| Crystal | Symmetry | System | Method | Remark | Result |
|---|---|---|---|---|---|
| hafnium silicate | P-421m, tetragonal | - | G0W0+BSE | - | binding energy of the first direct exciton 0.699 eV; refractive index at 589 nm including excitonic effects 1.950 |
| B2 RhAl | Pm-3m | +2% biaxial strain in the (111) plane, other dimensions held | optPBE-vdW | without LO-TO splitting | highest-frequency Γ mode without LO–TO splitting 262 cm-1 |